PdAl2S4 [P21/c] / r2SCAN+rVV10 / net spin moment: 0.0 μ_B/atom
Tb3TiBi5 [Imm2, orthorhombic] / r2SCAN+rVV10 (remark: 4f moments left out; the magnetic order is undecided) / maximum local magnetic moment: 1.21 μB / magnetization: 0.07 T / spin polarization ratio at the Fermi energy (absolute value): 46 % / energy of the lowest non-ferromagnetic order relative to the ferromagnetic state: 1 meV per magnetic atom
Ru3Pd [P63/mmc, hexagonal] / r2SCAN / cell volume per atom: 14 Å³/atom
Co8O(PO4)4Cl3 [P1] / r2SCAN+U / formation energy: -1.8 eV atom⁻¹
Rb8(O2)Br6 [I4/mmm] / r2SCAN / electronic dielectric permittivity εel (r2SCAN meta-GGA): 2.31
calcite-type LuBO3 / r2SCAN0 / computed band-gap energy: 8.2 eV
Li4MgF6 [C2, monoclinic] / HSE06 / formation energy: -3.2 eV atom⁻¹
BaCrF4 [Fddd] / r2SCAN+U / maximum local magnetic moment: 3.08 μB / magnetization: 0.46 T / energy of the lowest non-ferromagnetic order relative to the ferromagnetic state: 1 meV per magnetic atom
Na2CaHfO4 [C2/m] / HSE06 / computed minimum vertical gap between the valence and conduction bands: 5.55 eV / volumetric mass density: 5.29 g/cm^3 / energy relative to competing phases: 28 meV atom⁻¹
Na2TiTeO6 [P-31c] / r2SCAN / cell volume per atom: 12 Å³/atom
KAgF2 [Fd-3m] / HSE06 / computed minimum vertical gap between the valence and conduction bands: 3.77 eV
CuNi2(CN)3 [Cmc21] / PBEsol / formation energy: 0.5 eV atom⁻¹
Cu2Mn4Te5 [C2, monoclinic] / r2SCAN / volumetric mass density: 5.40 g/cm^3 / atomization energy per atom: 3.31 eV atom⁻¹
Na2CuGaP2 [Ibam, orthorhombic] / r2SCAN+rVV10 / cell volume per atom: 18 Å³/atom
Na2FeVO4 [P2/m, monoclinic] / r2SCAN+U / cell volume per atom: 11 Å³/atom
TiTaO4 [Cmmm, orthorhombic], double counting: following, kelvin: 600 / PBEsol+DMFT at 600 K, paramagnetic / DMFT-calculated electronic gap of the paramagnet: 0.0 eV / mass renormalisation factor within DMFT: 4.4 / Sommerfeld constant per formula unit calculated within DMFT: 59.2 mJ/(mol K²) / maximum persistent local moment μ_loc (one Cartesian component, paramagnetic DMFT): 0.8 μB / highest DMFT-calculated instantaneous local moment along the quantization axis: 1.33 μB